rhombohedral ordered MgAl1.5Ga0.5O4 (space group R-3m) | HSE06 | computed smallest direct gap: 6.464 eV
H4Hg2N2BrCl (space group Pmm2), +1.2% biaxial strain in the (001) plane | DD-r2SCANH | computed smallest direct gap: 4.569 eV
AgLi2IrH6 (space group P-3m1), -1% biaxial strain in the (0001) plane | HSE06 | computed smallest direct gap: 3.784 eV
monoclinic Ge6Se5Te (space group C2/m) | GW (G0W0 from r2SCAN) (remark: doubtful: the gap is so narrow that the bands may be crossed or inverted) | computed smallest direct gap: 0.094 eV
tetragonal ordered Hg0.8Zn0.2Se0.2Te0.8 (space group I-4m2), +1% (001) biaxial strain | HSE06 | computed smallest direct gap: 0.218 eV
Sc2In2P3F3 (space group C2), -1.5% uniaxial strain along [010] | evGW0@r2SCAN | computed smallest direct gap: 1.630 eV
monoclinic AsBaHfO8P (space group Cm), +2.4% (100) biaxial strain | mBJ | computed smallest direct gap: 6.249 eV
hexagonal CaO3Pt (space group P6322) | M06-HF | computed smallest direct gap: 10.95 eV